{"compound": "bare Ge(100), with buckled dimers (p(2×2))", "system": "Co atom (bonded to 7 C, and to Ge of the surface) of intact adsorbed CoCp(CO)2, coverage 0.78 per nm²", "method": "r2SCAN ΔSCF on r2SCAN+rVV10 geometries", "remark": "not checked against measurements; less sure for a transition metal in a compound", "initial-state part of the Co 2p3/2 shift (relative to Co bonded to 7 C in gaseous CoCp(CO)2) [eV]": 2.07}
{"compound": "hydroxylated α-Al₂O₃ (0001) facet with bridge-bonded OH at a surface concentration of 15.3/nm²", "system": "Co atom (in C2CoO2; bonded to 2 C, and to 2 O of the surface) of the adsorbed product of the step O-H* + CoCp(CO)2 → O-Co(CO)2* + CpH, θ = 0.73 nm⁻²", "method": "r2SCAN ΔSCF on r2SCAN+rVV10 geometries", "remark": "not checked against measurements; the product may have lower forms; less sure for a transition metal in a compound", "initial-state part of the Co 2p3/2 shift (relative to Co bonded to 7 C in gaseous CoCp(CO)2) [eV]": -0.81}